Simulation summary

At the DFT-HSE06 level, Cd2Mg2S3Te(11-20) surface [R3m, no. 160] (thickness t = 6.3 Å) shows a valence band maximum below the vacuum level of 6.2 eV.
According to DFT-r2SCAN, PbKF2Br(100) surface [Cmcm, no. 63] (thickness t = 11.9 Å) has a valence band maximum below the vacuum level of 6.5 eV.
According to SCAN, HgMgTe2(11-20) surface [P3m1, no. 156] (thickness t = 4.6 Å) has a valence band maximum below the vacuum level of 5.8 eV.
At the DFT-r2SCAN level, the (100) surface of Y2Sc2AlN5 [C2/m] (14.1 Å film) shows a valence band maximum below the vacuum level of 2.8 eV.
According to DFT-r2SCAN, CaRbCO3F(11-20) surface [P-6m2, no. 187] (thickness t = 12.8 Å) has a valence band maximum below the vacuum level of 5.8 eV.
At the DFT-PBEsol level, monoclinic NbAlO4(110) surface (thickness t = 3.6 Å) shows a valence band maximum below the vacuum level of 7.3 eV.
At the r²SCAN+rVV10 level, MgCaGe(100) surface [Pnma, no. 62] (thickness t = 11.1 Å) shows a valence band maximum below the vacuum level of 2.1 eV.
According to r²SCAN+SOC, ZrKSe2F(010) surface [P21/m, no. 11] (thickness t = 7.7 Å) has a valence band maximum below the vacuum level of 5.6 eV.
At the r²SCAN+rVV10 level, a 2D sheet of MnS2 [P63mc, no. 186] (2 ML) shows a valence band maximum below the vacuum level of 6.0 eV.
At the LAK level, Hg2SeTe(010) surface [Pmn21, no. 31] (thickness t = 9.0 Å) shows a valence band maximum below the vacuum level of 5.1 eV.
At the optPBE-vdW level, PbGaIO6(11-20) surface [P312, no. 149] (thickness t = 5.2 Å) shows a valence band maximum below the vacuum level of 6.6 eV.
According to DFT-HSE06, the (110) surface of AgBSe2 [I-42d] (4.0 Å film) has a valence band maximum below the vacuum level of 6.4 eV.
At the r²SCAN+D3(BJ) level, a 2D sheet of PtSSe [P-3m1, no. 164] (3 ML) (remark: doubtful) shows a valence band maximum below the vacuum level of 5.1 eV.
According to HISS, ZnMg2S2Se(100) surface [Cmc21, no. 36] (thickness t = 17.9 Å) has a valence band maximum below the vacuum level of 7.0 eV.
According to DFT-HSE06, the (010) surface of GaAlBAs3 [Cm] (5.6 Å film) has a valence band maximum below the vacuum level of 5.6 eV.
According to DFT-r2SCAN, ZnMgO2(100) surface [P-4m2, no. 115] (thickness t = 4.9 Å) has a valence band maximum below the vacuum level of 5.7 eV.
According to LDA+U, CrNaCs2F6(110) surface [Fm-3m, no. 225] (thickness t = 12.2 Å) has a valence band maximum below the vacuum level of 5.7 eV.
According to HSEsol, RhLiNa2H6(110) surface [Fm-3m, no. 225] (thickness t = 7.6 Å) has a valence band maximum below the vacuum level of 6.2 eV.
According to DFT-r2SCAN, Be2MgP2(11-20) surface [P-3m1, no. 164] (thickness t = 7.3 Å) has a valence band maximum below the vacuum level of 5.2 eV.
According to DFT (LDA), the (110) surface of AgBO2 [I-42d] (8.2 Å film) has a valence band maximum below the vacuum level of 6.0 eV.
At the HSEsol level, Bi2CdBa2(100) surface [Cmc21, no. 36] (thickness t = 7.5 Å) shows a valence band maximum below the vacuum level of 3.8 eV.
According to r²SCAN+rVV10, a neutral missing bromine atom in a sheet of YHBrI (36-atom supercell) (remark: doubtful) has a valence band maximum below the vacuum level of 4.3 eV.
At the DFT (LDA) level, a 2D sheet of CdBr2 [R-3m, no. 166] (3 ML) shows a valence band maximum below the vacuum level of 7.1 eV.
According to DFT (LDA), a neutral missing selenium atom (next to 3 Al) in a sheet of AlInSe3 (45-atom supercell) (remark: doubtful) has a valence band maximum below the vacuum level of 6.4 eV.